crystal; symmetry; system; method; result
PdCuTi4; P4/mmm; cell parameters taken from PdCuAl4; DFT-PBE; "mean NN distance 2.534 Å; mean Ti-site bond distance (CN = 10) 2.791 Å"
HfPtS4; P2/m; on the lattice of HfPtSe4; PBE+D3(BJ); "mean NN distance 2.465 Å; mean S-site bond distance (CN = 3) 2.508 Å"
wurtzite AlN; P63mc; +0.75% shear strain between [0001] and [1-100]; DFT-PBEsol; "mean NN distance 1.890 Å; minimum distance from N to its nearest neighbors 1.890 Å; longest N–X distance (X = first-shell neighbor) 1.904 Å"
Al5Ga3N8; P-4; -3.6% biaxial strain in the (100) plane, other dimensions held; DFT-PBE; "mean NN distance 1.870 Å; minimum distance from Al to its nearest neighbors 1.856 Å; longest Al–X distance (X = first-shell neighbor) 1.866 Å"